| Formula | Symmetry | Method | Result |
|---|---|---|---|
| tetragonal Ti4NbGa3 | I4/mcm, No. 140 | r2SCAN meta-GGA | theoretical band gap 0.0 eV |
| tetragonal Ca2NiRuSi2 | P-4m2, No. 115 | r2SCAN meta-GGA | permittivity at 633 nm (ε1) -3.3; permittivity at 633 nm (ε2) 14 |
| filled skutterudite SrOs4Sb12 | - | r2SCAN meta-GGA | mean Bader basin volume (Sr) 19.6 Å³; mean Bader basin volume (Os) 22.1 Å³; mean Bader basin volume (Sb) 25.4 Å³ |
| hexagonal HfZr2B6 | P6/mmm, No. 191 | r2SCAN meta-GGA | permittivity at 633 nm (ε1) 3.0; permittivity at 633 nm (ε2) 22 |